Calculated properties

According to TASK on r2SCAN geometries, cadmium-doped InAlP$_{2}$ (P-4m2) containing 6.8×10²⁰ cm⁻³ of substitutional Cd_In (6.25% of that sublattice) (ordered alloy, periodically repeated neutral dopants, lattice constants fixed at the undoped r2SCAN values, no SOC) (remark: not checked against measurements) has an E$_{V}$ − E$_{F}$ of 0.201 eV and an E$_{C}$ − E$_{F}$ of 2.741 eV.